Simulation summary

- a-InGaZnO (In:Ga:Zn = 1:3:2), O atom (bonded to 2 Ga and 2 Zn; 3.50 Å from the defect) at interstitial H (charge +1; as a hydroxyl; nearest metals Zn at 2.2 Å, Zn at 2.4 Å, In at 2.6 Å, Zn at 2.6 Å and Ga at 2.9 Å): LAK on r2SCAN geometries (remark: such values missed their lab check; a learned potential made the glass) electric quadrupole coupling constant C_Q of the O-17 nucleus -2.03 MHz